Simulation summary

According to r²SCAN+rVV10//rev-vdW-DF2, MoO2Cl2 adsorbed on Cl-precovered Mo(321) with 7.2 Cl atoms per nm² (periodic surface cell of 1.11 square nanometres) (remark: the same calculation in rev-vdW-DF2 missed its lab check on clean surfaces; the layer rearranges into a higher form than its reference, and a lower one may exist; an adsorbed state may be short-lived; it may split as it lands) has a change in E_ads with respect to the pristine surface (positive = less strongly bound) of 2.90 eV.
According to rev-vdW-DF2, COOH on acac-precovered Ru(0001) (2.5 acac/nm²) (1.59 nm² cell, acac: acetylacetonate) (remark: this method missed its lab check on clean surfaces; the clean surface's cell may differ in width) has a change in E_ads with respect to the pristine surface (positive = less strongly bound) of 0.12 eV.
According to r²SCAN+rVV10//rev-vdW-DF2, SiH3N(CH3)2(ads) on (Ni,Si)-terminated NiSi(111) with CO(ads) already present at 8.6 nm⁻² (periodic surface cell of 1.16 square nanometres) (remark: the same calculation in rev-vdW-DF2 missed its lab check on clean surfaces; the surface itself rearranges; an adsorbed state may be short-lived; it may split as it lands; it binds differently on the clean surface) has a change in E_ads with respect to the pristine surface (positive = less strongly bound) of 0.92 eV.
At the r²SCAN+rVV10//rev-vdW-DF2 level, SiH2Cl adsorbed on Si-terminated MnP-type RhSi(011) (axes b < a < c) precovered with 4.4 CH2CHCH2 per nm² (periodic surface cell of 1.58 square nanometres) (remark: the same calculation in rev-vdW-DF2 missed its lab check on clean surfaces; the layer rearranges into a higher form than its reference, and a lower one may exist; an adsorbed state may be short-lived) shows a change in E_ads with respect to the pristine surface (positive = less strongly bound) of 0.80 eV.